Calculated properties

Q: What does EAM (force field) give for Ag5Ti2 (R-3m) (at 3 GPa)?
A: The V/N is 17 Å³/atom.

Q: What does HISS give for CGaMnMo (P-3m1) (remark: doubtful)?
A: The V/N is 13 Å³/atom.

Task: estimate the HSE06+D3(BJ) result for AuS (Fm-3m) (remark: doubtful: it includes the strain energy of another functional's geometry).
Answer: ΔHf 0.2 eV/atom

Q: What does r2SCAN meta-GGA give for Al2As3Ga4Sb3 (P3m1)?
A: The C44 is 33.82 GPa, the ν_VRH is 0.247, the empirical Vickers hardness estimate is 5.663 GPa, the longitudinal sound velocity vl (polycrystalline) is 4.759 km s⁻¹, the S-wave velocity of the polycrystalline material is 2.760 km s⁻¹ and the θD from elastic constants is 308.1 K.